DFT results

- Mo₂Rh (#139): r2SCAN lattice constant a 2.698 Å, unit-cell parameter c 12.33 Å, density 10.91 g/cc, mean nearest-neighbour distance 2.698 Å
- ordered MoS₀.₅Se₁.₂₅Te₀.₂₅ (#156), fixed Ti₄S₂Se₅Te cell: HSE06 calculated bandgap energy 0.0 eV
- Cs₂H₄Sr (#139): PET-MAD-S 1.6+D3(BJ) (machine-learned potential) wavenumber of the lowest-lying optical phonon at the Brillouin zone centre (negative if imaginary) 46.14 cm^-1
- ordered LiAlSe₁.₅Te₀.₅ (#5): r2SCAN calculated bandgap energy 3.1 eV
- HfO₆WZr (#149): LDA volume per atom 11 Å3/atom
- ClN₂Sr₂ (#15): HSE06 (remark: doubtful: a missing or small moment may come from starting with too little spin, or none) mean density of states in a window of roughly ±0.2 eV centred on EF 0.134 states/eV per atom
- AuK₅O₂Te (#123): PBEsol effective mass of electrons 0.93 m0
- AgPtSr₆ (#38): PET-OMat-S (machine-learned potential) incompressibility 17 GPa
- ordered Y₂Al₀.₅Ga₀.₅Si₂ (#12): PBEsol polycrystalline longitudinal elastic wave velocity vl 6.025 km s⁻¹, transverse wave speed cT in a polycrystalline solid 3.555 km s⁻¹, θD from elastic constants 433.1 K
- Al₃As₂BN₂ (#156), fixed Al₃BN₂P₂ cell: HSE06 calculated bandgap energy 0.0 eV
- orthorhombic SnTi₃: HSE06 calculated bandgap energy 0.0 eV
- Al₄As₄InN (#44): r2SCAN wavenumber of the lowest-lying optical phonon at the Brillouin zone centre (negative if imaginary) 50.86 cm^-1
- ClI₃MgRb₂ (#71): LDA volume per atom 36 Å3/atom
- Cs2PtF2Br2 (Pmm2): r2SCAN wavenumber of the lowest-lying optical phonon at the Brillouin zone centre (negative if imaginary) 47.66 cm^-1, average high-frequency dielectric constant 2.678, directionally averaged long-wavelength refractive index 1.637
- Al4N3P (P-43m), +2.25% biaxial strain in the (001) plane: r2SCAN volume per atom 13 Å3/atom
- CdSe₆Zn₅ (#156): r2SCAN density 5.330 g/cc, mean nearest-neighbour distance 2.468 Å, lattice constant a 4.045 Å, unit-cell parameter c 20.07 Å, average Cd-site bond length (4 nearest neighbors) 2.604 Å